First-principles data

r²SCAN gives LaRh5SbP2 (P4/mmm) (remark: metallic, and in good metals electrons carry most of the heat) a B/G of 6.11, a longitudinal sound velocity v$_{L}$ of 4.79 km s⁻¹, a transverse elastic wave velocity v$_{t}$ of 1.75 km s⁻¹, a Debye velocity of 1.99 km s⁻¹, a Debye temp. of 225 K and a minimum phonon thermal conductivity of 0.66 W/(m K).
r²SCAN gives SrCu$_{2}$Al$_{3}$ (Cmcm) a 400–700 nm absorption cross section per volume of a sphere in water in the small-particle limit of 11 μm²/μm³ and a 700–1350 nm absorption cross section per volume of a sphere in water in the small-particle limit of 3.8 μm²/μm³.